Calculated properties

vanadium disilicide (space group P6_222, No. 180), freestanding 0.82-nm-diameter nanowire oriented along the [0001] direction, 27 atoms per repeat, as V9Si18, 300 K, current along the wire; r2SCAN (remark: not checked against measurements; magnetic here, unlike the bulk, perhaps spuriously); Sharvin conductance: 1.42 G₀; specific ballistic conductance Gb/A: 0.206 ×10¹⁵ S/m²; ballistic conductance per unit area normalised by its bulk value: 0.511; conductivity relative to bulk at the same constant relaxation time: 0.180; majority-spin fraction of the ballistic conductance: 67 %
formation of Nb(CH2)(CH3)2Cl2 and H2O from Nb(CH3)3Cl2 and OH via gas-phase abstraction; transition-state theory with Eckart tunneling on PBE0-D3(BJ)//ωB97X-D3(BJ) (remark: not checked against measurements); log₁₀[k∞(100 °C)/(cm³ molec⁻¹ s⁻¹)]: -10.4; log₁₀[k∞(200 °C)/(cm³ molec⁻¹ s⁻¹)]: -10.7; log₁₀[k∞(300 °C)/(cm³ molec⁻¹ s⁻¹)]: -10.9; log₁₀[k∞(400 °C)/(cm³ molec⁻¹ s⁻¹)]: -11.1
bare 4H-polytype SiC(11-20), N atom (bonded to 2 C, and to Si of the surface) of intact adsorbed pyridine, coverage 0.93 per nm²; HSE06 ΔSCF on r²SCAN+rVV10 geometries (remark: not checked against measurements); ΔEB(N 1s) vs. N bonded to 2 C in the free pyridine molecule: -1.67 eV
stibnite (antimony trisulfide), Ag incorporated on the Sb sublattice, on the 4c site with 6 S neighbours at a mean 2.84 Å, with the pure elements as reservoirs; r²SCAN+rVV10 with HSE06 band edges (remark: a lower state may be missing; not checked against measurements); defect formation energy E^f for a mid-gap Fermi level: 0.74 eV; most stable charge state with the Fermi level at midgap: -2 e
second intermediate in the aqueous cleavage of the Si-As bond of SiF3-AsH2 (a cluster model of arsenic-doped silicon) by HF2⁻, 3 further explicit waters, etchant at 1 mol/L, associative path; at this point: adduct; B3LYP-D4/C-PCM; Si–As distance to the leaving group: 2.496 Å
reaction Al(CH3CH(CH2)CH3)(hfac)* → Al(CH3CH(CH2)CH3)* + hfac* on Al/Cu-terminated η2-CuAl(001) (axes b < c < a), hfac: hexafluoroacetylacetonate; RPBE//rev-vdW-DF2 (remark: a lower path, on which other bonds change too, may exist; further bonds break past the saddle); forward barrier Ea,fwd, referenced to the adsorbed reactant: 1.63 eV
amorphous SiBCN with 8% H (modelled as Si28B24N54C8H10), reaction Si-C + CH3OH → Si-OCH3 + H-C of one molecule with one Si-C bond, at one 1.9 Å bond picked as typical, with the attacked Si bonded to 3 N and 1 C, and the leaving C to 2 B and 2 Si at angles of 99°, 107° and 119° to the bond; r²SCAN+rVV10 (remark: the glass is a bond-switching model; other bonds change too; this glass's gap and easiest reactions may be those of defects); zero-point energy correction to the pre-reaction complex energy (relative to the free gas and the empty glass): 0.05 eV
hydroxylated β-Ga2O3(010) with 5.8 terminal and 5.8 bridging OH/nm², reaction O-In(acac)2* + H2O → O-In(OH)(acac)* + Hacac (co-reactant's ligand exchange; following O-H* + In(acac)3 → O-In(acac)2* + Hacac; the grafted In is bonded to one O and two OH of the surface), 1.37 nm² cell; r²SCAN+rVV10 (remark: the reference surface relaxed to a lower form); difference in zero-point energy between the transition state and the adsorbed state: -0.11 eV; difference in zero-point energy between the transition state and the separated reactants: 0.03 eV; zero-point energy correction to the adsorption energy before reaction: 0.14 eV; zero-point energy correction to the reaction energy from the separated reactants to the separated products: 0.10 eV
O2 molecule at an interstitial site in amorphous InGaZnO with an In:Ga:Zn ratio of 2:1:3, at a site beside a void where it rests at charge 0 as a triplet O2 molecule, with O bonded to Zn at 2.28 Å, and O bonded to Zn at 2.19 Å; HSE06 (remark: a learned potential made the glass; not checked against measurements, and a related check on crystals missed; one site in one model); double acceptor level (−1/−2) below Ec: 0.49 eV
SiCl3CH2CHCH2 on the Ni/Si-terminated NiSi(010) surface (b < a < c setting); detailed balance with unit sticking on rev-vdW-DF2 (remark: this method missed its lab check on binding energies); lg(k_des/s⁻¹) at T = 200 °C: -2.2; lg(k_des/s⁻¹) at T = 300 °C: 1.6; lg(k_des/s⁻¹) at T = 400 °C: 4.2
CH3CH(a) → CH2CH(a) + H(a) on the Rh(100) facet; RPBE//rev-vdW-DF2; forward barrier Ea,fwd, referenced to the adsorbed reactant: 0.60 eV
Ni on Si's site near the interface of pseudomorphic Si0.75Ge0.25 on Si(001), 1.9 Å into the Si from interface 1, at a site bonded to 4 Si; HSE06 (remark: one site in one model); ε_vert(0→-1) − E_VBM(Si0.75Ge0.25): 0.53 eV; energy gained by relaxing the defect in charge state -1 from the geometry of charge state 0: 0.14 eV; ε_vert(-1→0) − E_VBM(Si0.75Ge0.25): 0.21 eV; energy gained by relaxing the defect in charge state 0 from the geometry of charge state -1: 0.17 eV; mass-weighted atomic displacement on charge capture or emission, ΔQ (0/-1): 3.6 amu^½ Å
CdTe (space group F-43m), in biaxial tension in (111), equal strains in the plane, free along its normal; r2SCAN; initial biaxial modulus: 72 GPa
[Sc(C3H2O4)(OH)(H2O)4](aq), pentagonal bipyramidal, singlet, ligand bound by 2 carboxyl O; ligand, in any protonation state: malonate; B3LYP-D4/C-PCM with no outer waters; scandium–carboxyl oxygen bond length: 2.132 Å; Sc–O(hydroxo) bond length: 1.954 Å; minimum Sc–O(H2O) bond distance: 2.264 Å; longest Sc–OH2 bond length: 2.343 Å
H adsorbed on clean Co(0001), coverage 19.0 nm⁻², removal of one surface atom as Co(g), 0.63 nm² cell; rev-vdW-DF2//r²SCAN+rVV10 (remark: not checked against measurements; an upper bound; its electronic state is in doubt); energy of removal at the most favourable site found, using surface ligands where any are needed: 6.61 eV
bimolecular gas-phase exchange MoF5 + SiH2I2 → MoF4I + SiH2FI; ωB97X-D3(BJ); d(Mo-F) for the reacting bond of reactant 1: 1.81 Å; first-reactant Mayer bond order for the Mo–F bond that undergoes reaction: 0.96; Hirshfeld charge of Mo in the first reactant: 1.08 e; length of the reacting Si–I bond in the second reactant: 2.41 Å; Mayer bond order of the second reactant's reacting silicon–iodine bond: 1.18; Si Hirshfeld charge (reactant 2): 0.24 e
reaction Mo(C6H6)2* + O* → Mo(C6H6)* + cyclo[CH(O)CHCHCHCHCH]* on Mo(321); harmonic transition-state theory on rev-vdW-DF2 (remark: this method missed its lab check on barriers; an adsorbate's ring lies on the surface, and has nearly left its metal; the barrier may be far too high, as the path may not begin at the reactant's lowest pose; only an estimate, as no saddle converged); log10 of the forward rate constant in s⁻¹ at 200 °C, per site at unit coverages: -13.1; log10 of the forward rate constant in s⁻¹ at 300 °C, per site at unit coverages: -8.5; log10 of the forward rate constant in s⁻¹ at 400 °C, per site at unit coverages: -5.2
first TS in F⁻-mediated Si-Si bond cleavage of the silicon cluster Si(OH)3-SiF3 in water, 3 further explicit waters, etchant at 1 mol/L, associative path; at this point: Si-F forms; ωB97M-V/SMD//B3LYP-D4; Wiberg bond order between the central Si and the leaving Si: 0.81; IAO-derived charge of the silicon center: 1.50 e; charge of the departing Si atom in the intrinsic atomic orbital basis: 1.59 e; Wiberg bond index of the forming Si–F bond: 0.14
elementary step cyclo[CH(SiI2)CHCHCHCH]* → cyclo[CH(SiI)CHCHCHCH]* + I* on ZrSi2(021) with Si termination (lattice setting c < a < b); RPBE//rev-vdW-DF2 (remark: not checked against measurements); energy of reaction with all species adsorbed separately: -1.24 eV
indium gallium zinc oxide (space group R3m, No. 160), H incorporated on the O sublattice, ordered model, (1 Ga + 3 Zn)-coordinated O site, charge +1, no free-carrier scattering, 1e20 defects/cm³; r²SCAN + T-matrix and Boltzmann transport (remark: this method missed its lab check on dopants that give free carriers; the defect's scattering is probably a little low; the real, disordered material conducts heat much less well); mode-averaged phonon-defect scattering rate at ν = 0.5 THz: 0.0076 ns⁻¹; mode-averaged phonon-defect scattering rate at ν = 1 THz: 0.17 ns⁻¹
reactant complex of the gas-phase abstraction Ti(N(CH3)2)2Cl2 + SiH3 → Ti(N(CH3)2)2Cl + SiH3Cl, doublet; ωB97M-V//ωB97X-D3(BJ) (remark: not checked against measurements); H − H(separated reactants) at 298 K: -13.1 kJ/mol
hydroxylated α-cristobalite SiO2(101) surface with a single-silanol density of 4.9 OH/nm², etch step (*NH)(*O)2SiF + H2O(g) → (*O)2SiF(OH)···*NH2 (H2O adding across the Si-N back bond; NH in place of one of the site's O neighbours), 1.63 nm² cell; ωB97M-V//r²SCAN+rVV10 with a CCSD(T) cluster correction (remark: not checked against measurements); adsorption energy E_ads prior to reaction, with negative values for exothermic adsorption: -0.62 eV; product energy with respect to the separated reactants: -0.09 eV
the reaction Ru(CH2CHCHCH2)(CO)3* → Ru(CO)3* + CH2CHCHCH2* on Ru(0001); r²SCAN+rVV10//rev-vdW-DF2 (remark: the same calculation in rev-vdW-DF2 missed its lab check; a ligand is bound by another atom than usual); forward barrier Ea,fwd, referenced to the adsorbed reactant: 0.38 eV
elementary step BH2N(C(CH3)(NCH3))(CH3)* → BH2* + Me-amd* on the (111) surface of copper, Me-amd: N,N'-dimethylacetamidinate; harmonic transition-state theory on r²SCAN+rVV10//rev-vdW-DF2 (remark: the same calculation in rev-vdW-DF2 missed its lab check on barriers; a lower, chelated state may have been missed); decadic logarithm of the forward rate coefficient in s⁻¹ at 200 °C: 2.3; decadic logarithm of the forward rate coefficient in s⁻¹ at 300 °C: 4.3; decadic logarithm of the forward rate coefficient in s⁻¹ at 400 °C: 5.7
bimolecular gas-phase exchange WH(O)F3 + BH3 → WH2(O)F2 + BH2F; PW6B95-D3(BJ)//ωB97X-D3(BJ) (remark: not checked against measurements); ΔH_rxn at 298 K: -36.4 kJ/mol
Si(111):H (1 H per top Si) after H → I exchange at 5.2 sites/nm², recoil ejection of I from the surface, kick along the outward normal to the I atom, which has 1 I-Si bond to the surface and is outermost, 1.15 nm² cell at 0 K; r²SCAN+rVV10 on r²SCAN geometries (remark: the same calculation in r2SCAN missed its lab check on differences between elements' cohesive energies); E_removal (neutral I to infinite separation, unrelaxed): 2.98 eV
monoclinic zirconia, defect pair of Sr incorporated on the Zr sublattice and F incorporated on the O sublattice, charge 0, spin 1/2, on the O site with 3 Zr at a mean 2.09 Å, about C1 symmetry, nucleus: Zr with 7 O at 2.03 to 2.44 Å, 2.05 Å from the atom with the most spin; r²SCAN on HSE06 geometries (remark: this charge is never the stable one); CQ(⁹¹Zr): 30.1 MHz; ∫(ρ↑ − ρ↓) dV over the atom's Voronoi cell: -0.016 electrons
wurtzite AlN (space group P63mc), Li on Al's site, net spin 3 μB at charge +1 and 2 μB at charge 0, in a metastable form at charge 0; HSE06 (remark: the spin is unsure; such barriers missed their lab check, and real ones can be far lower); Eb,p (classical, CC diagram, q = 0 before capture): 0.01 eV; nonradiative hole capture barrier in the Marcus approximation, charge state 0 before capture: 0.01 eV
Ge(100)-(2×1):Br with one Br per dimer atom, etch step (*Ge)2(*GeBr)GeBr + H2O(g) → (*Ge)2(*GeBr)Ge(OH) + HBr(g) (H2O replacing Br), 1.28 nm² cell; HSE06-D3(BJ)//r²SCAN+rVV10 with a CCSD(T) cluster correction (remark: r2SCAN+rVV10 missed its lab check on barriers); activation energy from the adsorbed state: 1.31 eV; transition-state energy relative to the separated reactants: 0.89 eV; reverse activation energy relative to the adsorbed products: 0.39 eV; overall activation barrier including desorption (largest uphill energy difference from any state to a later one): 1.31 eV
Si vacancy (V_Si) near the interface of an a-SiO2 film on a-InGaZnO4, 1.8 Å into the amorphous SiO2 from interface 1; HSE06 (remark: one site in one model; a metastable level; includes a wider rearrangement of the stack; an unsure charge correction; this method missed its lab check); Et − Ev (-1/-2), a-InGaZnO4: 1.55 eV
an extra Ni atom in amorphous HfAl2O5, charge -1, Fermi level at mid-gap, mean over cells' lowest sites; HSE06 on r²SCAN geometries (remark: not checked against measurements; a learned potential made the glass; the glass settled further in some cells); formation energy with μ_Ni set to the energy of an isolated Ni atom: -0.15 eV
iridium oxide (space group P4_2/mnm, No. 136), vacancy-mediated Na diffusion, on Ir's site, paired with a vacancy of Ir; optB86b-vdW on r²SCAN geometries (remark: not checked against measurements; a structure wasn't relaxed in its final electronic state); solute–vacancy binding enthalpy at 0 K (positive when the pair is bound): 0.04 eV